Task: estimate the rev-vdW-DF2 result for a 2-atom Rh cluster on bare MgO(100) (unreacted with the surface) (remark: the same calculation in r2SCAN+rVV10 missed its lab check).
Answer: energy of the heaped or upright form less the flat-lying form 0.35 eV

Q: What does HSE06+D3(BJ)//r²SCAN+rVV10 give for Al_6 cluster on monolayer WSe2 (unreacted with the surface) (remark: the same calculation in r2SCAN+rVV10 missed its lab check; the flat form isn't level)?
A: The energy of the heaped or upright form less the flat-lying form is -0.70 eV.

Q: What does PBEsol give for the clean W-terminated WC(0001) surface with an adsorbed Pt_4 cluster (unreacted with the surface) (remark: the same calculation in r2SCAN+rVV10 missed its lab check; a larger cell may hold a lower, longer shape)?
A: The energy of the heaped or upright form less the flat-lying form is 1.64 eV.

Task: estimate the rev-vdW-DF2 result for a 6-atom Mo cluster on bare monoclinic HfO2(-111) (unreacted with the surface) (remark: the same calculation in r2SCAN+rVV10 missed its lab check).
Answer: energy of the heaped or upright form less the flat-lying form -1.40 eV

Task: estimate the rev-vdW-DF2 result for Sn_6 cluster on monolayer MoS2 (unreacted with the surface) (remark: the same calculation in r2SCAN+rVV10 missed its lab check).
Answer: energy of the heaped or upright form less the flat-lying form -1.14 eV

Q: What does rev-vdW-DF2 give for cluster of 5 Sn atoms on Si(111) terminated by a single H on each top Si atom (unreacted with the surface) (remark: the same calculation in r2SCAN+rVV10 missed its lab check; rests on an intact structure that is metastable against reacting with the surface)?
A: The energy of the heaped or upright form less the flat-lying form is -0.97 eV.

Q: What does RPBE give for 4-atom rhodium cluster on the (111) surface of platinum (unreacted with the surface) (remark: the same calculation in r2SCAN+rVV10 missed its lab check; its magnetic state differs between methods)?
A: The energy of the heaped or upright form less the flat-lying form is 0.69 eV.

Task: estimate the HSE06+D3(BJ)//r²SCAN+rVV10 result for a 6-atom Rh cluster on hydroxylated α-Al2O3(0001), with 15.3 bridging OH per nm² (unreacted with the surface) (remark: the same calculation in r2SCAN+rVV10 missed its lab check; the program warned about an electronic state; the flat form isn't level).
Answer: energy of the heaped or upright form less the flat-lying form -2.40 eV

Q: What does r²SCAN+rVV10 give for a 5-atom copper cluster on oxygen-covered W(110) (1/2 monolayer, three-fold hollows, 2×1) (unreacted with the surface) (remark: this method missed its lab check; a larger cell may hold a lower, longer shape; rests on an intact structure that is metastable against reacting with the surface)?
A: The energy of the heaped or upright form less the flat-lying form is 0.22 eV.

Task: estimate the r²SCAN+rVV10 result for an adsorbed Mo cluster of 3 atoms on alpha-cristobalite SiO2 (101) having 4.9 NH2 sites per nm² (unreacted with the surface) (remark: this method missed its lab check; may include a change of the surface itself; rests on an intact structure that is metastable against reacting with the surface; the program warned about an electronic state; the surface is metastable, as it has a lower form).
Answer: energy of the heaped or upright form less the flat-lying form -0.31 eV

Q: What does r²SCAN+rVV10 give for W_5 cluster on the clean AlN(10-10) surface (unreacted with the surface) (remark: this method missed its lab check; a larger cell may hold a lower, longer shape)?
A: The energy of the heaped or upright form less the flat-lying form is 0.54 eV.

Task: estimate the PBEsol result for a supported Ta_6 cluster on a graphene sheet (unreacted with the surface) (remark: the same calculation in r2SCAN+rVV10 missed its lab check; the program warned about an electronic state).
Answer: energy of the heaped or upright form less the flat-lying form -2.91 eV

Task: estimate the rev-vdW-DF2 result for a 3-atom Al cluster on a single sheet of h-BN (unreacted with the surface) (remark: the same calculation in r2SCAN+rVV10 missed its lab check).
Answer: energy of the heaped or upright form less the flat-lying form -0.05 eV

Task: estimate the r²SCAN+rVV10 result for Sb_6 on NH-terminated TiN(111), NH filling every site of the next N layer (unreacted with the surface) (remark: this method missed its lab check; the flat form may be barely stable, or a saddle; an idealized termination; the flat form isn't level).
Answer: energy of the heaped or upright form less the flat-lying form -1.56 eV

Q: What does r²SCAN+rVV10 give for 5-atom ruthenium cluster on the (111) surface of silver (unreacted with the surface) (remark: this method missed its lab check; the program warned about an electronic state; its magnetic state differs between methods)?
A: The energy of the heaped or upright form less the flat-lying form is -0.13 eV.

Task: estimate the PBEsol result for a 4-atom In cluster on Ru(0001), with a quarter layer of O in hcp hollows (2×2) (unreacted with the surface) (remark: the same calculation in r2SCAN+rVV10 missed its lab check).
Answer: energy of the heaped or upright form less the flat-lying form 0.63 eV

Task: estimate the PBEsol result for 6-atom tin cluster on the (110) surface of molybdenum (unreacted with the surface) (remark: the same calculation in r2SCAN+rVV10 missed its lab check; a larger cell may hold a lower, longer shape).
Answer: energy of the heaped or upright form less the flat-lying form 1.19 eV

Task: estimate the r²SCAN+rVV10 result for Ru_3 cluster on monolayer WS2 (unreacted with the surface) (remark: this method missed its lab check).
Answer: energy of the heaped or upright form less the flat-lying form 0.07 eV

Task: estimate the rev-vdW-DF2 result for a 4-atom Ir cluster on the β-Si3N4(10-10) surface with NH2 and NH groups at 4.5 and 4.5 per nm², respectively (unreacted with the surface) (remark: the same calculation in r2SCAN+rVV10 missed its lab check; may include a change of the surface itself; an atom lies within the surface; a lower flat form between the capping groups may have been missed; rests on an intact structure that is metastable against reacting with the surface).
Answer: energy of the heaped or upright form less the flat-lying form -0.39 eV

Q: What does RPBE give for a 5-atom Cu cluster on Cu(111) (unreacted with the surface) (remark: the same calculation in r2SCAN+rVV10 missed its lab check)?
A: The energy of the heaped or upright form less the flat-lying form is 0.34 eV.

Task: estimate the rev-vdW-DF2 result for a cluster of 2 Co atoms on a single layer of 1T-HfS2 (unreacted with the surface) (remark: the same calculation in r2SCAN+rVV10 missed its lab check; rests on an intact structure that is metastable against reacting with the surface).
Answer: energy of the heaped or upright form less the flat-lying form 1.68 eV